Q: What does r2SCAN+rVV10 give for a Cl atom (bonded to 3 Ru of the surface; one of 2 alike) of the adsorbed product of the step WCl4* → WCl3* + Cl* (earlier: WCl5 dissociates at its bond to Cl) on clean Ru(0001) (coverage 0.99 per nm²) (remark: the product may have lower forms)?
A: The shortest bond length Cl-Ru (to the surface) is 2.47 Å, the longest bond length Cl-Ru (to the surface) is 2.49 Å and the height above the adsorbate-free surface's top heavy atom is 1.9 Å.